Computed values

cubic niobium (Nb) (Im-3m, #229), substitutional Co impurity; DFT-PBEsol (remark: it's magnetic in only some functionals); m_loc(Co defect), sign relative to the total moment of the cell 0.00 μB
Si(100)(2×1)-H (one H atop each dimer atom) with 3.4 Br per nm² substituted for H, removal of one surface atom as SiBr(g), 1.18 nm² cell; RPBE//r2SCAN+rVV10 (remark: not checked against measurements; an upper bound); removal energy at the easiest site found, with any ligands taken from the surface 5.29 eV